First-principles data

We ran r2SCAN+rVV10 shifted to the HSE06 gap on cesium sodium bismuth chloride (Cs₂NaBiCl₆) (R3̄) and found that its refractive index in the long-wavelength limit is 1.81, its optical dielectric constant is 3.26, its n(589 nm) is 1.85, its optical anisotropy Δn in the long-wavelength limit is 0.002, its Δn at 589 nm is 0.002 and its V-number is 26.
When C₁₁H₁₁ClN₂O₂S (P1̄) is calculated with r2SCAN with spin–orbit coupling, the valence-band spin splitting Δv is 0.00 meV, the valence-band spin-splitting constant is 0.00 eV Å, the conduction-band spin splitting is 0.00 meV and the conduction-band spin-splitting coefficient α is 0.00 eV Å.
When Zn₅Co₂Y (Immm) is calculated with DFT (r2SCAN), the N(EF) is 0.40 per eV per atom.
We ran DFT (r2SCAN) on WCo2Pt (I-4m2) and found that its absorption cross section per particle volume (C_abs/V) for a small sphere immersed in water, 400 to 700 nm is 7.0 μm²/μm³ and its absorption cross section per particle volume (C_abs/V) for a small sphere immersed in water, 700 to 1350 nm is 3.3 μm²/μm³.